compound & symmetry & system & functional & remark & result & measured \\
\hline
BiTa3O9 & P21/m, monoclinic & negative charge carriers (e⁻) & r2SCAN + SOC & - & Seebeck coefficient at 600 K (doping 1e+18 per cm³) -750 μV/K; Seebeck coefficient at 600 K (doping 1e+19 per cm³) -552 μV/K; Seebeck coefficient at 600 K (doping 1e+20 per cm³) -355 μV/K; Seebeck coefficient at 600 K (doping 1e+21 per cm³) -168 μV/K & - \\
UOF4 & R3m & - & r2SCAN meta-GGA & - & electronic permittivity 2.57; refractive index 1.60; birefringence 0.037; reflectance below the gap 0.054; electronic polarisability 8.00 Å³ per formula unit; highest polar longitudinal frequency 924 cm-1 & - \\
SmBi2O4I & P4/mmm, tetragonal & p-type carriers & HSE06 hybrid DFT & - & highest power factor over relaxation time (300 K) 17 ×10¹⁰ W/(m K² s); highest power factor over relaxation time (600 K) 34 ×10¹⁰ W/(m K² s); highest power factor over relaxation time (900 K) 58 ×10¹⁰ W/(m K² s) & - \\
VP2O7 & P21, monoclinic & at 300 K & r2SCAN+U & - & median free path (heat carriers) 10 nm; median speed (heat carriers) 3.0 km/s; median lifetime (heat carriers) 3.4 ps & - \\
stillwellite-type LaSiBO5 & P31, trigonal & - & r2SCAN meta-GGA & signs depend on the cell's orientation & electrons' part of the Pockels coefficient (r33) 0.23 pm/V; electrons' part of the Pockels coefficient (r11) -0.28 pm/V; electrons' part of the Pockels coefficient (r22) -0.12 pm/V; electrons' part of the Pockels coefficient (r51) -0.13 pm/V; electrons' part of the Pockels coefficient (r13) -0.13 pm/V; electrons' part of the Pockels coefficient (r41) 0.00 pm/V & - \\
La7GdO12 & I212121, orthorhombic & at 600 K & r2SCAN meta-GGA & - & frequency below which heat is carried in 100 nm grains (50%) 51 cm-1; frequency below which heat is carried in 100 nm grains (90%) 117 cm-1 & - \\
CuAl2-type Zr2Ni & - & - & r2SCAN meta-GGA & - & highest mode slope 5.3 cm-1/GPa; highest mode Gruneisen parameter 3.13; least Gruneisen parameter of modes from 50 cm-1 0.4; bulk modulus 121 GPa & bulk modulus = 119 GPa (CuAl2 (C16) type, extrapolated to 0 K) \\
MgSc2S4 & Fd-3m & holes & r2SCAN + SOC & - & Seebeck coefficient at 900 K (doping 1e+18 per cm³) 746 μV/K; Seebeck coefficient at 900 K (doping 1e+19 per cm³) 548 μV/K; Seebeck coefficient at 900 K (doping 1e+20 per cm³) 352 μV/K; Seebeck coefficient at 900 K (doping 1e+21 per cm³) 168 μV/K & - \\
Sr5Bi2O2 & P4/mmm & electrons & HSE06 + SOC & - & Seebeck coefficient at 300 K (doping 1e+18 per cm³) -342 μV/K; Seebeck coefficient at 300 K (doping 1e+19 per cm³) -160 μV/K; Seebeck coefficient at 300 K (doping 1e+20 per cm³) -42 μV/K & - \\
MnSnSe4 & P2/m & - & r2SCAN+rVV10 & - & vibrational free energy (50 K) 27 meV/atom; vibrational free energy (100 K) 22 meV/atom; vibrational free energy (200 K) 1 meV/atom; vibrational free energy (298 K) -32 meV/atom; vibrational free energy (600 K) -175 meV/atom; vibrational free energy (1000 K) -426 meV/atom & - \\
Ba2LaSbO6 & R-3 & - & r2SCAN meta-GGA & - & energy above hull 0.0 meV/atom; cohesive energy 5.62 eV/atom; density 6.49 g/cm³; formation energy with spin-orbit coupling -2.859 eV/atom & - \\
YBi2NiO6 & R3, rhombohedral & - & r2SCAN+U and HSE06 & - & strongest infrared line 256 cm-1; strongest infrared line's intensity 2915 km/mol; total infrared intensity 9710 km/mol; highest polar longitudinal frequency 565 cm-1 & - \\
Ba6As3O & Cmc21, orthorhombic & at 300 K & r2SCAN+rVV10 & - & frequency below which heat is carried in 100 nm grains (50%) 26 cm-1; frequency below which heat is carried in 100 nm grains (90%) 67 cm-1 & - \\
BaIn2O4 & P21/m, monoclinic & - & r2SCAN meta-GGA & - & vibrational free energy (50 K) 52 meV/atom; vibrational free energy (100 K) 50 meV/atom; vibrational free energy (200 K) 38 meV/atom; vibrational free energy (298 K) 17 meV/atom; vibrational free energy (600 K) -85 meV/atom; vibrational free energy (1000 K) -277 meV/atom & - \\
Ca3Hf2ZrN6 & C2/m, monoclinic & - & r2SCAN meta-GGA & - & calculated band gap 0.85 eV & - \\
Ba3Sn2P4 & P21/c & - & r2SCAN and r2SCAN+rVV10 & - & electronic permittivity 8.93; ionic permittivity 8.50; refractive index 2.99; birefringence 0.170; reflectance below the gap 0.249; electronic polarisability 48.1 Å³ per formula unit & - \\
Ag2MgSnTe4 & I-42m, tetragonal & - & r2SCAN+rVV10 & - & rms displacement along one axis at 0 K (Ag) 0.056 Å; rms displacement along one axis at 0 K (Mg) 0.066 Å; rms displacement along one axis at 0 K (Sn) 0.042 Å; rms displacement along one axis at 0 K (Te) 0.045 Å & - \\
cubic perovskite lead zirconium oxide & - & - & r2SCAN meta-GGA & - & mean electronic permittivity 6.18 & PbZrO3 (Pbam): electronic permittivity = 4.8 \\
double perovskite Ba2NiMoO6 & Fm-3m, cubic & at 300 K & r2SCAN+U & - & cubic forces at classical thermal displacements percent of harmonic 15; four phonon percent of heat carrying phonons scattering 7; tunnelling percent of conductivity 5 & - \\
Ag5BiF8 & I-4m2, tetragonal & - & r2SCAN meta-GGA & - & powder d 1.60 pm/V; largest d with pump and harmonic polarised alike 2.19 pm/V; Miller ratio 0.077 pm/V & - \\
titanium diantimonide & I4/mcm, tetragonal & - & r2SCAN meta-GGA & - & mean on site force constant (Ti) 145 N/m; mean on site force constant (Sb) 112 N/m & - \\
SrSnO3 & Imma & electrons & HSE06 + SOC & - & Seebeck coefficient at 600 K (doping 1e+18 per cm³) -435 μV/K; Seebeck coefficient at 600 K (doping 1e+19 per cm³) -242 μV/K; Seebeck coefficient at 600 K (doping 1e+20 per cm³) -86 μV/K & - \\
LiUO2(PO4)·4H2O & P4/n & - & r2SCAN+rVV10 & - & energy of formation -1.86 eV per atom & - \\
AgScHfS4 & Imma & - & r2SCAN meta-GGA & - & highest phonon frequency 371 cm-1; mean phonon frequency 200 cm-1; Debye temperature of the mean phonon frequency 384 K; widest phonon gap 9 cm-1; zero point energy 37.3 meV/atom; isochoric specific heat at 298 K 0.346 J/(g K) & - \\